Calculated properties

With r2SCAN meta-GGA, we obtain for the V_Al–P complex in cubic Rh-Al compound RhAl in Pm-3m, no. 221 (P coordinated by 8 Rh and 6 Al) a vibrational energy ħω of P in the fixed host (lowest of three modes) of 27 meV, a vibrational energy ħω of P in the fixed host (middle of three modes) of 27 meV and a vibrational energy ħω of P in the fixed host (highest of three modes) of 27 meV.

Calculations on P interstitial migration in orthorhombic titanium silicide (TiSi2) in Cmcm, no. 63 (minimum-energy state with P replacing and expelling an Si atom, at the highest saddle for diffusion within the (010) plane, 4 Si and 1 Ti around P, displaced host Si) with r2SCAN meta-GGA yield a vibrational energy ħω of P in the fixed host (lower of two modes across the path) of 21 meV and a vibrational energy ħω of P in the fixed host (higher of two modes across the path) of 64 meV.